Computed values

Task: estimate the TM result for the (110) surface of IrRh2Pt in P4/mmm (3.8 Å film) (remark: doubtful: it includes the strain energy of another functional's geometry).
Answer: surface energy per unit area 3.03 J/m2

Q: What does DFT-r2SCAN give for selenium at the boron position (Se_B) (site 1 of 2) in β-molybdenum diboride (1 of 16 replaced)?
A: The lattice parameter a is 3.061 Å, the length of lattice vector c is 21.16 Å, the doped-site bond distance d_avg, averaged over the 3 nearest neighbours is 2.137 Å and the volumetric strain based on volume per atom is 4.638 %.

Task: estimate the DFT-HSE06 result for a neutral germanium vacancy (V_Ge) (next to 4 Ge) in Ge2Si in P31m (36 atoms per supercell) (remark: doubtful).
Answer: total magnetic moment per cell 0.000 μ_B

Task: estimate the DFT-PBEsol result for carbon at the nitrogen position (C_N) (site 3 of 6) in Zr2Hf2N3 in Cm (1 of 18 replaced).
Answer: substitution energy 1.85 eV

Q: What does DFT-r2SCAN give for a thin film exposing the (110) face of ordered W0.5Mo0.5Ge2 (around 9 angstroms thick, outermost molybdenum swapped out for titanium)?
A: The average DOS within approximately ±0.2 eV of the Fermi level is 0.682 states/eV per atom.

Task: estimate the DFT-PBEsol result for InZnPtBa in R3m.
Answer: formation energy per atom -0.53 eV per atom

Q: What does AM05 give for tin at the palladium position (Sn_Pd) in In3Pd2 in P-3m1 (1 of 12 replaced) (remark: doubtful: it includes the strain energy of another functional's geometry)?
A: The substitution energy is 1.99 eV.

Q: What does DFT-r2SCAN give for the (100) surface of NiAl2 in C2/m (19.3 Å film)?
A: The work function Φ is 4.49 eV.

Q: What does GAM give for the (110) surface plane of Zn3Ni2Pd in P4/mmm (7.8 Å thin film) (remark: doubtful: it includes the strain energy of another functional's geometry)?
A: The surface energy per unit area is 1.51 J/m2.

Task: estimate the DFT-r2SCAN result for neutral tungsten on the niobium site (W_Nb) in W2NbTaC3 in R3m (28-site supercell, all Δμ = 0 relative to the elemental phases).
Answer: formation energy E_f 1.04 eV

Task: estimate the DFT-HSE06 result for the (11-20) surface of Mg2Cd3S4Te in R3m (6.3 Å film).
Answer: conduction band minimum below the vacuum level 3.50 eV

Task: estimate the DFT-HSE06 result for LiBaSr3B3N6 in R-3m.
Answer: mh* (harmonic average over directions) 0.759 m0